First-principles data

When V2F7 (Pna21) is calculated with r2SCAN+U+rVV10 (remark: the magnetic order is undecided), the net magnetic moment is 0.0 μB per atom. When BaIrCd2 (Cmcm, No. 63) is calculated with r2SCAN, the net magnetic moment is 0.0 μB per atom. When NdCd2 (Fd-3m) is calculated with PBE (remark: 4f moments left out), the net magnetic moment is 0.0 μB per atom. We ran r2SCAN on CrN (P-3m1, No. 164) and found that its net magnetic moment is 0.0 μB per atom. When PdNpTe (P6_3/mmc, No. 194) is calculated with PBE, the net magnetic moment is 1.6 μB per atom. When LiLa2Rh2 (P4/mbm, No. 127) is calculated with r2SCAN+rVV10 (remark: the magnetic order is undecided), the net magnetic moment is 0.1 μB per atom. We ran r2SCAN on LiMnCrF6 (P312, No. 149) and found that its net magnetic moment is 0.2 μB per atom. Measurements on LiMnCrF6 (phase not stated) find a saturation moment per atom of 0.456 μB (4.2 K). We ran r2SCAN on K4Mn3NiP4 (P-42m, No. 111) (remark: the magnetic order is undecided) and found that its net magnetic moment is 0.2 μB per atom. We ran r2SCAN+rVV10 on Ge5As2Te (Imm2, No. 44) and found that its net magnetic moment is 0.0 μB per atom. We ran PBE on K2SiAs2 (Ibam, No. 72) and found that its net magnetic moment is 0.0 μB per atom. When PdS6Br2 (P-1, No. 2) is calculated with rev-vdW-DF2, the net magnetic moment is 0.0 μB per atom. When NdNiAs (P63/mmc) is calculated with PBE (remark: 4f moments left out), the net magnetic moment is 0.0 μB per atom. We ran r2SCAN+rVV10 on MnSeS (F-43m, No. 216) and found that its net magnetic moment is 0.0 μB per atom. We ran r2SCAN on SrMgTiO4 (Aem2, No. 39) and found that its net magnetic moment is 0.0 μB per atom. When Ta4V3 (P6/mmm, No. 191) is calculated with r2SCAN, the net magnetic moment is 0.0 μB per atom. When Li2MnSiS4 (I-4, No. 82) is calculated with r2SCAN, the net magnetic moment is 0.0 μB per atom. When NbIn7S2 (P-6m2, No. 187) is calculated with r2SCAN, the net magnetic moment is 0.0 μB per atom. We ran r2SCAN on SbBr3 (R3c, No. 161) and found that its net magnetic moment is 0.0 μB per atom. We ran r2SCAN on Ag7Cr2F9 (P-3) and found that its net magnetic moment is 0.0 μB per atom. We ran r2SCAN on CrSeCl (I4_1md, No. 109) and found that its net magnetic moment is 1.0 μB per atom. When Y2Co2In (Cmmm, No. 65) is calculated with r2SCAN, the net magnetic moment is 0.0 μB per atom. We ran PBE on PbSeO3 (Ama2, No. 40) and found that its net magnetic moment is 0.0 μB per atom. We ran r2SCAN on Mg3SiSe4Br2 (Pnma, No. 62) and found that its net magnetic moment is 0.0 μB per atom. We ran r2SCAN on NaLaRe2O6 (Pmn2_1, No. 31) and found that its net magnetic moment is 0.0 μB per atom.